We ran rev-vdW-DF2 on an ordered monolayer of the phosphonic acid C4H11O3P (R-PO(OH)2 → RPO3* + H2, R = butyl) on (111) face of bare copper (remark: not checked against measurements; a small difference, which magnifies errors) and found that its reaction energy ΔE_r per molecule inserted into the monolayer (from 3.64 to 4.55 molecules/nm², negative if downhill) is -2.2 eV.

We ran optB88-vdW//r2SCAN+rVV10 on an inhibitor layer of N,N-dimethylaniline (bound by PhNMe2 → C8H10N* + ½ H2) on bare tungsten(110) (A = 1.48 nm² per cell) (remark: r2SCAN+rVV10 missed its lab check on layers' densities and losses; its electronic state is in doubt) and found that its ΔE per molecule added, θ = 2 → 2.7 nm⁻² is 1.08 eV.

We ran rev-vdW-DF2 on an ordered monolayer of the carboxylic acid C7H6O2 (R-COOH → RCOO* + H*, R = phenyl, H* on a surface anion) on Al₂O₃(0001) (α phase, clean surface) (remark: not checked against measurements; a small difference, which magnifies errors) and found that its reaction energy ΔE_r per molecule inserted into the monolayer (from 2.56 to 3.41 molecules/nm², negative if downhill) is -3.0 eV and its reaction energy ΔE_r per molecule inserted into the monolayer (from 3.41 to 5.11 molecules/nm², negative if downhill) is -2.1 eV.